We ran GGA-PBEsol on randomly placed W atoms on Ni sites in NiSi2 [Fm-3m] (12.1 per 100 lattice sites, or 36% of the Ni sites) (remark: many defects may have changed form on relaxing; a cell changed shape, which a film might not allow; not fully relaxed) and found that its typical W–W NN distance is 3.23 Å, its typical interatomic distance from tungsten to the closest nickel atom is 3.86 Å, its typical interatomic distance from tungsten to the closest silicon atom is 2.43 Å, its typical Ni–Ni NN distance is 3.61 Å, its typical interatomic distance from nickel to the closest silicon atom is 2.27 Å and its typical Si–Si NN distance is 2.53 Å. We ran GGA-PBEsol on randomly distributed W_Al substitutional defects in RuAl [#221] (6.1 defects per 100 lattice sites, i.e. 12% of the Al sublattice) and found that its typical W–W NN distance is 3.85 Å, its typical interatomic distance from tungsten to the closest aluminum atom is 2.96 Å, its typical interatomic distance from tungsten to the closest ruthenium atom is 2.54 Å, its typical Al–Al NN distance is 2.96 Å, its typical interatomic distance from aluminum to the closest ruthenium atom is 2.57 Å and its typical Ru–Ru NN distance is 2.97 Å.